DFT results

When the etch step (*Ge)GeF3 + HF(g) + H2O(g) → *GeH + GeF4(g) + H2O(g) (HF breaking the last Ge-Ge back bond, with H2O as the proton's relay; once the site has reacted with 2 HF) on Si₀.₅Ge₀.₅(100)-(2×1) with its dimer atoms each bearing one H (simulation cell with a 1.22 nm² cross-section parallel to the surface) is calculated with transition-state theory on HSE06-D3(BJ)//r²SCAN+rVV10 (remark: r2SCAN+rVV10 missed its lab check on barriers; one random arrangement of the alloy), the common logarithm of the elementary-step rate constant in s⁻¹ at 25 °C, referenced to the adsorbed state is -25.3, the common logarithm of the elementary-step rate constant in s⁻¹ at 250 °C, referenced to the adsorbed state is -9.7 and the common logarithm of the elementary-step rate constant in s⁻¹ at 600 °C, referenced to the adsorbed state is -1.4.
We ran transition-state theory on r²SCAN+rVV10 on the etch step CH2F2(g) → CH2F (on 1 N) + F (on 1 Si) (CH2F2 breaking its C-F bond) on bare β-Si3N4(0001) (1.50 nm² cell) (remark: not checked against measurements; the surface is metastable, as it has a lower form) and found that its decadic logarithm of the barrier-crossing rate constant in s⁻¹ from the adsorbed state at 25 °C is 9.3, its decadic logarithm of the barrier-crossing rate constant in s⁻¹ from the adsorbed state at 250 °C is 10.7 and its decadic logarithm of the barrier-crossing rate constant in s⁻¹ from the adsorbed state at 600 °C is 11.6.
We ran transition-state theory on ωB97M-V//r²SCAN+rVV10 on the reaction O-AlEt2* → O-AlHEt* + CH2=CH2 (β-hydride elimination; following O-H* + AlEt3 → O-AlEt2* + C2H6; the grafted Al is bonded to one O and one OH of the surface) on hydroxylated (101) surface of α-cristobalite SiO₂, 4.9 OH nm⁻², all single silanols (cell cross-section 1.63 nm² parallel to the surface) (remark: not checked against measurements) and found that its log10 k (k in s⁻¹) at 100 °C is -14.9, its log10 k (k in s⁻¹) at 200 °C is -8.9, its log10 k (k in s⁻¹) at 300 °C is -5.0 and its log10 k (k in s⁻¹) at 400 °C is -2.3.
When the reaction Si2H6(g) → SiH3* + SiH3* (dissociative adsorption) at the two atoms of one dimer (bare Si and bare Si) on otherwise H-covered Si(001)-2×1, with one C atom just under the site (2.36 nm² cell) is calculated with transition-state theory on HSE06-D3(BJ)//r²SCAN+rVV10 with a ωB97M-V cluster correction (remark: r2SCAN+rVV10 missed its lab check on barriers; a lower path may exist), the log k (base 10, s⁻¹) referenced to the adsorbed state, T = 800 °C is 9.4 and the log k (base 10, s⁻¹) referenced to the adsorbed state, T = 1000 °C is 9.9.
We ran transition-state theory on HSE06-D3(BJ)//r²SCAN+rVV10 with a ωB97M-V cluster correction on the reaction H* + H* → H2(g) (recombinative desorption) with one atom from each of two neighbouring top atoms that aren't dimerised (GeH-H and SnH-H) on H-terminated Ge(001)-(2×1) (cell cross-section 2.56 nm² parallel to the surface) (remark: r2SCAN+rVV10 missed its lab check on barriers; a lower path may exist) and found that its log10 k (k in s⁻¹) at 300 °C is -1.5, its log10 k (k in s⁻¹) at 400 °C is 0.8 and its log10 k (k in s⁻¹) at 500 °C is 2.5.
We ran transition-state theory on HSE06-D3(BJ)//r²SCAN+rVV10 on the etch step COF2(g) → COF (on 2 Si) + F (on 1 Si) (COF2 breaking its C-F bond) on clean Si(100)-p(2×2) with buckled dimers (simulation cell with a 1.18 nm² cross-section parallel to the surface) (remark: not checked against measurements) and found that its common logarithm of the elementary-step rate constant in s⁻¹ at 25 °C, referenced to the adsorbed state is 3.6, its common logarithm of the elementary-step rate constant in s⁻¹ at 250 °C, referenced to the adsorbed state is 7.4 and its common logarithm of the elementary-step rate constant in s⁻¹ at 600 °C, referenced to the adsorbed state is 9.4.
We ran transition-state theory on r²SCAN+rVV10 on the reaction CH3* + H* → CH4(g) (recombinative desorption) at two neighbouring top atoms (Ga-CH3 and Ga-H) on otherwise H-covered Al0.25Ga0.75N(0001) (H on three top atoms in four, 1.04 nm² cell) (remark: this method missed its lab check on barriers; one random arrangement of the alloy) and found that its log10 k (k in s⁻¹) at 700 °C is 0.2, its log10 k (k in s⁻¹) at 900 °C is 2.4 and its log10 k (k in s⁻¹) at 1100 °C is 3.9.
We ran transition-state theory on rev-vdW-DF2//r²SCAN+rVV10 on the reaction H* + H* → H2(g) (recombinative desorption) at two neighbouring top atoms (Ga-H and Ga-H) on H-covered GaN(0001), strained by +3.0% in its plane (H on three top atoms in four, 1.11 nm² cell) (remark: r2SCAN+rVV10 missed its lab check on barriers) and found that its log10 k (k in s⁻¹) at 700 °C is 2.9, its log10 k (k in s⁻¹) at 900 °C is 4.9 and its log10 k (k in s⁻¹) at 1100 °C is 6.4.